Computed values

* CaIrNiSi2 (I-4m2, No. 119): DFT (r2SCAN) density 7.243 g/cm3, average nearest-neighbor distance 2.499 Å, cell parameter a 3.981 Å, lattice parameter c 10.04 Å, mean Ni-site bond distance (CN = 4) 2.354 Å